Relaxed structures from a DFT study of Ni on Ga's site at the Ga core of the Frank partial of vacancy type in GaAs (F-43m)

They can include metastable forms and reference structures, such as a clean host or a free molecule. Learned potentials proposed many of the starting structures, and made any amorphous part.

The defect in the dipole's cell (As308Ga307Ni, charge +1, net moment 0.1 μB), relaxed in r2SCAN:
616
Lattice="21.3215 -21.2769 -1.8854 20.0624 21.2769 1.9412 0 0 16.0337" pbc="T T T"
Ga 26.287 -11.041 0.026
As 26.289 -8.584 0.031
Ga 28.535 -7.614 -0.002
Ga 7.866 -6.644 0.043
As 28.517 -5.208 0.014
Ga 23.999 -4.544 0.034
As 7.916 -4.174 0.032
Ga 30.557 -3.868 0.026
Ga 10.279 -3.619 -0.031
Ga 3.356 -2.958 0.03
As 24.106 -2.111 0.036
Ga 29.524 -1.689 0.025
Ga 26.372 -1.229 0.023
As 3.503 -0.472 0.042
As 37.72 -0.354 0.049
As 19.111 -18.344 0.092
Ga 21.497 -17.581 0.094
As 21.584 -15.119 0.073
Ga 23.941 -14.339 0.06
Ga 16.941 -14.115 0.078
As 23.968 -11.876 0.05
As 16.996 -11.647 0.072
Ga 19.343 -10.956 0.066
Ga 12.431 -10.413 0.079
As 19.374 -8.504 0.064
As 12.444 -7.955 0.091
Ga 21.697 -7.759 0.052
Ga 14.814 -7.394 0.061
As 33.045 -7.396 0.06
Ga 35.27 -6.242 0.056
As 21.7 -5.313 0.051
As 14.845 -4.96 0.063
Ga 17.192 -4.327 0.069
As 35.277 -3.722 0.058
Ga 37.641 -2.848 0.058
As 17.248 -1.906 0.092
Ga 19.566 -1.171 0.072
Ga 12.704 -0.593 0.096
Ga 14.954 2.13 0.216
As 12.601 1.74 0.868
Ga 9.469 7.586 1.79
As 7.362 6.191 1.94
As 14.089 7.675 1.925
As 9.529 10.05 1.882
As 16.306 11.036 1.95
Ga 11.671 11.378 1.927
Ga 27.46 -14.283 2.035
As 27.473 -11.778 2.041
Ga 29.68 -10.601 2.02
As 29.751 -8.127 2.035
Ga 25.144 -7.776 2.037
As 25.13 -5.328 2.034
Ga 27.38 -4.401 1.998
As 4.508 -3.837 2.032
Ga 6.896 -3.168 2.034
Ga 34.055 -2.895 2.05
As 27.754 -1.987 1.986
As 7.177 -0.653 2.023
As 34.081 -0.298 2.041
Ga 4.817 0.318 2.021
As 22.998 1.175 2.047
Ga 25.31 1.944 2.035
As 4.972 2.82 2.011
As 32.147 3.419 2.037
Ga 7.377 3.611 2.018
Ga 34.53 4.003 2.028
As 25.311 4.353 2.021
As 18.538 4.528 2.043
Ga 27.668 4.892 2.027
Ga 20.828 5.304 2.024
As 34.645 6.496 2.014
As 27.731 7.335 2.007
As 20.847 7.743 1.991
Ga 30.108 7.849 2.008
Ga 23.163 8.478 1.995
Ga 16.339 8.595 1.962
As 30.124 10.31 1.999
As 23.189 10.921 1.98
Ga 25.531 11.597 1.987
Ga 18.614 11.87 1.963
As 25.564 14.046 1.977
As 18.638 14.325 1.955
Ga 20.979 15.105 1.965
As 21.048 17.564 1.959
As 22.684 -18.407 2.103
Ga 17.942 -17.495 2.095
As 25.12 -15.145 2.067
As 18.062 -15.017 2.082
Ga 20.424 -14.282 2.078
As 20.476 -11.818 2.069
As 13.543 -11.35 2.072
Ga 22.812 -11.05 2.056
Ga 15.896 -10.726 2.075
As 22.835 -8.593 2.054
As 15.919 -8.273 2.076
As 8.96 -7.573 2.055
Ga 18.268 -7.626 2.069
Ga 11.31 -6.967 2.065
Ga 31.848 -6.702 2.068
As 18.292 -5.188 2.073
As 11.325 -4.481 2.071
Ga 20.608 -4.455 2.061
Ga 13.734 -4.113 2.069
As 31.831 -4.142 2.084
As 20.699 -2.019 2.065
As 13.708 -1.717 2.077
Ga 23.013 -1.253 2.052
Ga 16.085 -1.069 2.083
Ga 38.96 0.453 2.052
Ga 31.838 0.913 2.096
As 16.256 1.324 2.092
Ga 18.526 2.097 2.062
Ga 13.992 5.279 2.127
As 11.569 4.759 2.54
As 12.746 1.506 3.386
As 10.849 6.899 3.663
Ga 12.893 8.302 3.907
As 12.886 10.74 3.927
As 15.146 14.263 3.946
As 17.505 17.601 3.95
As 19.977 20.876 3.949
Ga 26.279 -11.022 4.044
As 26.293 -8.554 4.047
As 12.446 -7.945 4.046
Ga 28.52 -7.512 4.027
As 33.061 -7.418 4.042
As 28.492 -5.084 4.037
Ga 24.014 -4.551 4.049
As 35.275 -3.718 4.05
Ga 30.451 -3.55 4.041
Ga 3.357 -2.96 4.028
Ni 29.007 -1.59 4.028
Ga 26.408 -1.234 4.044
As 3.507 -0.476 4
Ga 1.169 0.397 3.996
Ga 35.374 0.511 4.037
Ga 21.867 2.016 4.049
Ga 15.041 2.123 4.028
As 8.556 2.616 4.046
As 35.624 3.038 4.033
Ga 3.752 3.653 3.996
As 28.76 4.008 4.026
As 21.918 4.45 4.035
Ga 31.132 4.451 4.037
Ga 24.227 5.186 4.038
Ga 17.433 5.354 4.045
As 31.206 6.915 4.017
Ga 33.573 7.461 4.021
As 24.275 7.617 3.998
As 17.439 7.787 3.986
Ga 26.62 8.261 3.985
Ga 19.737 8.589 3.996
As 26.645 10.697 3.985
As 19.75 11.037 3.974
Ga 29.019 11.242 4
Ga 15.132 11.787 3.953
Ga 22.077 11.797 3.981
As 22.122 14.253 3.972
Ga 24.476 14.966 3.982
Ga 17.468 15.134 3.956
Ga 19.875 18.4 3.958
As 19.113 -18.344 4.103
Ga 21.499 -17.583 4.107
As 21.585 -15.118 4.086
Ga 23.941 -14.337 4.075
Ga 16.94 -14.119 4.083
As 23.966 -11.87 4.064
As 16.997 -11.65 4.076
Ga 19.344 -10.956 4.073
Ga 12.436 -10.402 4.06
As 19.377 -8.504 4.071
Ga 21.701 -7.76 4.061
Ga 14.812 -7.374 4.086
Ga 7.859 -6.64 4.059
Ga 35.275 -6.238 4.057
As 21.71 -5.313 4.062
As 14.837 -4.935 4.095
Ga 17.188 -4.324 4.078
As 7.902 -4.167 4.063
Ga 37.639 -2.848 4.063
As 24.139 -2.12 4.053
As 17.249 -1.903 4.068
Ga 19.566 -1.166 4.057
Ga 12.708 -0.781 4.135
As 37.722 -0.354 4.055
Ga 8.25 0.113 4.148
As 30.549 0.152 4.059
As 26.409 1.143 4.051
As 19.565 1.265 4.092
As 15.169 4.518 4.087
Ga 10.269 -3.643 4.177
Ga 11.027 3.1 4.252
As 10.354 -1.224 4.815
Ga 28.697 1.673 4.773
Ga 9.556 7.34 5.786
As 9.597 9.897 5.832
As 7.349 6.153 5.901
As 13.992 7.544 5.939
Ga 11.675 11.348 5.924
Ga 27.494 -14.305 6.046
As 27.488 -11.794 6.035
Ga 29.709 -10.645 5.95
As 29.764 -8.157 5.999
Ga 31.848 -6.702 6.01
As 31.832 -4.14 6.002
As 4.472 -3.853 6.041
Ga 4.67 0.339 6.03
Ga 31.919 0.792 6.011
As 22.951 1.162 6.049
Ga 25.232 1.906 6.039
As 4.955 2.822 6
As 32.148 3.359 6.016
Ga 7.377 3.603 6.018
Ga 34.518 3.996 6.033
As 25.346 4.333 6.024
Ga 27.692 5.001 5.994
Ga 20.812 5.293 6.04
As 34.644 6.49 6.027
As 27.719 7.411 5.996
As 20.859 7.735 5.996
Ga 30.11 7.865 6.014
Ga 16.251 8.527 5.98
Ga 23.172 8.478 5.999
As 30.13 10.322 6.007
As 23.191 10.92 5.987
As 16.283 10.989 5.961
Ga 25.536 11.578 5.994
Ga 18.594 11.848 5.974
As 25.564 14.032 5.989
As 18.629 14.309 5.963
Ga 20.972 15.097 5.971
As 21.046 17.559 5.962
As 22.696 -18.406 6.115
Ga 17.939 -17.493 6.103
As 25.139 -15.146 6.075
As 18.06 -15.014 6.091
Ga 20.42 -14.28 6.086
As 20.475 -11.817 6.079
As 13.535 -11.325 6.078
Ga 22.809 -11.047 6.068
Ga 15.897 -10.736 6.08
As 22.833 -8.59 6.066
As 15.921 -8.289 6.078
Ga 25.141 -7.772 6.054
As 8.973 -7.58 6.061
Ga 18.267 -7.63 6.076
Ga 11.358 -7.096 6.077
As 25.129 -5.325 6.064
As 18.288 -5.193 6.078
As 11.41 -4.667 6.084
Ga 20.604 -4.461 6.067
Ga 27.377 -4.394 6.072
Ga 13.745 -4.009 6.101
Ga 6.837 -3.169 6.064
Ga 34.071 -2.914 6.054
As 20.672 -2.027 6.066
As 27.769 -1.983 6.091
As 13.858 -1.564 6.142
Ga 22.99 -1.265 6.051
Ga 16.207 -1.027 6.088
As 6.928 -0.637 6.084
As 34.152 -0.33 6.056
Ga 38.969 0.452 6.061
As 16.056 1.376 6.134
Ga 18.39 2.112 6.079
As 18.509 4.539 6.069
Ga 13.896 5.092 6.074
As 12.109 3.446 6.385
As 10.384 -1.188 7.343
Ga 28.64 1.79 7.254
As 10.706 6.878 7.841
Ga 12.825 8.225 7.934
As 12.868 10.692 7.93
As 15.14 14.257 7.949
Ga 26.287 -11.042 8.046
Ga 28.534 -7.616 8.031
As 33.046 -7.396 8.022
As 28.515 -5.211 8.046
As 7.916 -4.175 8.048
Ga 10.279 -3.619 7.985
Ga 3.357 -2.958 8.047
Ga 26.372 -1.23 8.04
Ga 8.336 0.208 7.964
Ga 1.167 0.398 8.036
As 26.414 1.15 8.03
As 8.588 2.826 8.045
As 35.622 3.042 8.041
Ga 3.772 3.654 8.005
As 28.744 4.09 7.999
As 21.926 4.448 8.037
Ga 31.133 4.449 8.003
Ga 24.233 5.187 8.01
As 31.213 6.915 8.014
Ga 33.572 7.482 8.023
As 24.273 7.617 8.008
As 17.448 7.786 7.981
Ga 26.62 8.248 8.017
Ga 19.744 8.586 7.99
As 26.643 10.687 8.004
As 19.75 11.033 7.979
Ga 29.013 11.239 8.009
Ga 15.111 11.773 7.955
Ga 22.076 11.792 7.988
As 22.113 14.246 7.979
Ga 24.463 14.955 7.986
Ga 17.465 15.132 7.963
As 17.507 17.602 7.955
Ga 19.882 18.403 7.965
As 20.002 20.88 7.957
As 19.111 -18.343 8.109
Ga 21.497 -17.581 8.111
As 21.585 -15.118 8.09
Ga 23.941 -14.339 8.077
Ga 16.948 -14.106 8.095
As 23.968 -11.876 8.067
As 17 -11.64 8.088
Ga 19.346 -10.952 8.083
Ga 12.432 -10.41 8.094
As 26.288 -8.585 8.052
As 19.376 -8.501 8.081
As 12.445 -7.953 8.107
Ga 21.698 -7.758 8.072
Ga 14.814 -7.392 8.077
Ga 7.866 -6.645 8.06
Ga 35.271 -6.242 8.063
As 21.7 -5.312 8.074
As 14.846 -4.958 8.079
Ga 23.999 -4.545 8.067
Ga 17.192 -4.326 8.085
Ga 30.557 -3.875 8.059
As 35.279 -3.723 8.061
Ga 37.642 -2.848 8.07
As 24.105 -2.113 8.06
As 17.248 -1.906 8.105
Ga 29.52 -1.698 8.073
Ga 19.565 -1.171 8.082
Ga 12.704 -0.592 8.112
As 3.503 -0.472 8.059
As 37.723 -0.354 8.069
As 30.556 0.471 8.051
Ga 35.377 0.515 8.068
As 19.57 1.26 8.053
Ga 21.869 2.013 8.053
As 15.11 4.533 8.117
Ga 17.389 5.356 8.078
Ga 14.955 2.127 8.233
Ga 10.728 4.367 8.159
As 12.601 1.741 8.886
Ga 9.47 7.586 9.797
As 14.089 7.675 9.938
As 9.53 10.05 9.885
Ga 11.671 11.378 9.913
Ga 29.686 -10.619 10.031
Ga 27.406 -4.389 10.047
As 4.508 -3.839 10.048
As 7.177 -0.653 10.04
Ga 4.818 0.317 10.038
Ga 25.305 1.95 10.041
As 4.972 2.82 10.027
As 32.163 3.467 10.037
Ga 7.378 3.611 10.033
Ga 34.546 4.025 10.042
As 25.306 4.357 10.035
Ga 27.657 4.908 10.022
Ga 20.829 5.304 10.039
As 7.362 6.191 9.953
As 34.654 6.513 10.03
As 27.73 7.345 10.013
As 20.848 7.743 10.007
Ga 30.11 7.849 10.019
Ga 23.164 8.478 10.009
Ga 16.339 8.595 9.978
As 30.126 10.31 10.014
As 23.189 10.921 9.996
As 16.306 11.036 9.965
Ga 25.532 11.593 9.998
Ga 18.614 11.87 9.979
As 25.565 14.043 9.991
As 18.638 14.325 9.971
Ga 20.979 15.105 9.981
As 21.048 17.564 9.975
As 22.684 -18.408 10.12
Ga 17.943 -17.493 10.112
As 25.12 -15.148 10.084
As 18.065 -15.014 10.099
Ga 20.426 -14.28 10.095
Ga 27.46 -14.289 10.051
As 20.478 -11.817 10.086
As 27.475 -11.787 10.057
As 13.547 -11.341 10.088
Ga 22.814 -11.048 10.074
Ga 15.9 -10.721 10.092
As 22.838 -8.59 10.072
As 15.92 -8.269 10.092
As 29.763 -8.156 10.05
Ga 25.148 -7.771 10.058
As 8.96 -7.573 10.071
Ga 18.268 -7.624 10.086
Ga 11.31 -6.966 10.081
Ga 31.888 -6.768 10.056
As 25.148 -5.32 10.061
As 18.289 -5.186 10.091
As 11.325 -4.481 10.087
Ga 20.604 -4.454 10.08
As 31.892 -4.254 10.061
Ga 13.734 -4.112 10.085
Ga 6.896 -3.168 10.05
Ga 34.067 -2.921 10.064
As 20.687 -2.018 10.079
As 27.72 -1.958 10.061
As 13.708 -1.716 10.093
Ga 22.994 -1.247 10.064
Ga 16.085 -1.069 10.098
As 34.081 -0.303 10.062
Ga 38.961 0.454 10.07
Ga 31.888 0.984 10.054
As 22.994 1.179 10.059
As 16.256 1.325 10.111
Ga 18.525 2.097 10.078
As 18.538 4.528 10.06
Ga 13.992 5.279 10.143
As 11.568 4.76 10.553
As 12.746 1.506 11.405
As 10.847 6.901 11.676
Ga 12.89 8.307 11.915
As 12.879 10.745 11.929
Ga 28.512 -7.583 12.044
Ga 3.357 -2.962 12.044
Ga 29.525 -1.694 12.04
As 3.508 -0.477 12.017
Ga 1.17 0.395 12.014
Ga 15.04 2.125 12.046
Ga 3.752 3.651 12.013
As 31.214 6.929 12.033
Ga 33.579 7.474 12.037
As 24.275 7.62 12.014
As 17.438 7.787 12.003
Ga 26.618 8.267 11.997
Ga 19.737 8.588 12.013
As 26.645 10.702 11.999
As 19.749 11.036 11.991
Ga 29.021 11.241 12.016
Ga 15.129 11.786 11.966
Ga 22.077 11.796 11.998
As 15.144 14.261 11.956
As 22.121 14.252 11.988
Ga 24.476 14.963 11.998
Ga 17.466 15.133 11.971
As 17.505 17.601 11.964
Ga 19.875 18.4 11.973
As 19.977 20.876 11.967
As 19.112 -18.345 12.12
Ga 21.498 -17.585 12.124
As 21.583 -15.121 12.103
Ga 23.938 -14.344 12.092
Ga 16.947 -14.111 12.1
As 23.961 -11.879 12.081
As 17 -11.645 12.093
Ga 19.347 -10.954 12.09
Ga 26.275 -11.042 12.062
Ga 12.439 -10.399 12.078
As 26.281 -8.582 12.064
As 19.377 -8.503 12.088
As 12.447 -7.942 12.063
Ga 21.701 -7.758 12.077
Ga 14.813 -7.373 12.103
As 33.074 -7.448 12.06
Ga 7.86 -6.641 12.075
Ga 35.28 -6.251 12.074
As 21.709 -5.313 12.079
As 28.498 -5.186 12.055
As 14.835 -4.935 12.112
Ga 24.011 -4.547 12.066
Ga 17.186 -4.323 12.095
As 7.902 -4.167 12.08
Ga 30.55 -3.87 12.058
As 35.285 -3.728 12.067
Ga 37.645 -2.847 12.08
As 24.098 -2.114 12.07
As 17.245 -1.902 12.085
Ga 19.561 -1.164 12.074
Ga 26.359 -1.227 12.064
As 37.719 -0.352 12.072
As 30.545 0.489 12.061
Ga 35.371 0.516 12.057
As 26.403 1.152 12.059
As 19.564 1.267 12.108
Ga 21.865 2.019 12.064
As 8.557 2.616 12.062
As 35.624 3.046 12.05
As 28.742 4.108 12.052
As 15.167 4.521 12.105
As 21.917 4.453 12.051
Ga 31.131 4.469 12.053
Ga 24.226 5.19 12.054
Ga 17.433 5.354 12.062
Ga 10.269 -3.643 12.194
Ga 12.71 -0.781 12.152
Ga 8.25 0.113 12.164
Ga 11.028 3.103 12.268
As 10.355 -1.224 12.832
Ga 28.623 1.818 12.814
Ga 9.557 7.333 13.803
As 9.6 9.883 13.848
As 7.35 6.149 13.917
Ga 11.68 11.328 13.941
Ga 29.716 -10.664 13.973
As 29.777 -8.186 14.018
As 27.74 -1.951 14.049
Ga 4.67 0.337 14.047
As 4.955 2.821 14.017
As 32.16 3.405 14.048
Ga 7.377 3.601 14.035
As 25.345 4.341 14.042
Ga 27.678 5.053 14.033
As 34.651 6.505 14.044
As 27.715 7.451 14.025
As 13.984 7.554 13.956
As 20.86 7.735 14.014
Ga 30.114 7.869 14.035
Ga 16.248 8.529 13.996
Ga 23.173 8.479 14.017
As 30.134 10.326 14.025
As 23.191 10.92 14.005
As 16.277 10.991 13.978
Ga 25.537 11.577 14.012
Ga 18.59 11.848 13.99
As 25.564 14.031 14.006
As 18.625 14.309 13.98
Ga 20.969 15.096 13.988
As 21.045 17.558 13.979
As 22.696 -18.407 14.132
Ga 17.939 -17.493 14.12
As 25.139 -15.149 14.093
As 18.06 -15.014 14.108
Ga 20.421 -14.28 14.104
Ga 27.495 -14.31 14.064
As 20.475 -11.816 14.096
As 27.49 -11.803 14.053
As 13.534 -11.325 14.096
Ga 22.81 -11.046 14.085
Ga 15.897 -10.737 14.098
As 22.837 -8.588 14.082
As 15.92 -8.29 14.095
Ga 25.145 -7.765 14.067
As 8.973 -7.579 14.078
Ga 18.266 -7.631 14.093
Ga 11.359 -7.096 14.095
Ga 31.887 -6.766 14.057
As 25.148 -5.315 14.071
As 18.285 -5.194 14.095
As 11.41 -4.666 14.102
Ga 20.6 -4.461 14.081
Ga 27.405 -4.378 14.059
As 31.892 -4.248 14.059
Ga 13.745 -4.01 14.119
As 4.471 -3.853 14.058
Ga 6.838 -3.169 14.081
Ga 34.082 -2.937 14.073
As 20.66 -2.026 14.086
Ga 22.972 -1.258 14.072
Ga 16.207 -1.027 14.107
As 6.928 -0.637 14.101
As 34.137 -0.332 14.068
Ga 38.968 0.452 14.078
Ga 31.941 0.867 14.064
As 22.948 1.169 14.067
Ga 25.23 1.912 14.055
Ga 18.392 2.113 14.098
Ga 34.532 4.016 14.053
As 18.51 4.54 14.087
Ga 13.893 5.101 14.09
Ga 20.813 5.293 14.058
As 13.858 -1.564 14.16
As 16.057 1.378 14.152
As 12.107 3.454 14.401
Ga 28.625 1.816 15.288
As 10.385 -1.189 15.361
As 10.703 6.88 15.863
Ga 8.336 0.209 15.981
As 26.407 1.152 16.048
Ga 3.772 3.651 16.022
As 28.739 4.115 16.02
Ga 31.133 4.45 16.049
Ga 24.235 5.187 16.032
As 31.213 6.917 16.039
Ga 33.573 7.482 16.044
As 24.273 7.618 16.028
As 17.446 7.787 15.997
Ga 12.822 8.229 15.958
Ga 19.743 8.586 16.007
As 12.862 10.697 15.963
As 26.642 10.694 16.029
As 19.749 11.033 15.996
Ga 29.014 11.24 16.027
Ga 15.108 11.771 15.976
Ga 22.075 11.792 16.005
As 22.112 14.246 15.996
As 15.137 14.255 15.973
Ga 24.462 14.954 16.003
Ga 17.462 15.131 15.982
As 17.506 17.602 15.975
Ga 19.881 18.402 15.982
As 20.002 20.879 15.974
Ga 1.167 0.397 16.052
As 30.544 0.489 16.063
Ga 35.371 0.514 16.08
As 19.572 1.26 16.072
Ga 21.872 2.014 16.075
As 8.589 2.826 16.063
As 35.621 3.041 16.057
As 21.928 4.449 16.057
As 15.108 4.536 16.134
Ga 17.388 5.357 16.096
Ga 26.617 8.257 16.051
Ga 10.728 4.37 16.18
